DFT results

Formula  Symmetry  Theory  Result
scheelite-type silver perrhenate  -  r²SCAN  electronic dielectric constant 4.28; min ω_opt(Γ) 64 1/cm; max. Gamma-point phonon frequency (incl. LO/TO splitting) 953 1/cm
BS3Tl3  P2_1/m, No. 11  r²SCAN+rVV10  ρ 6.92 g/cm^3; formation energy with respect to competing phases -13 meV/atom; cohesive energy (E_coh) 3.74 eV atom⁻¹
Ba4LaO5  I4, No. 79  r²SCAN+rVV10  bulk elastic modulus 81 GPa
C4N3Zr8  P4_332, No. 212  r²SCAN+rVV10  ρ 6.74 g/cm^3; formation energy with respect to competing phases -1 meV/atom; cohesive energy (E_coh) 7.66 eV atom⁻¹; DOS at the Fermi level 0.27 per eV per atom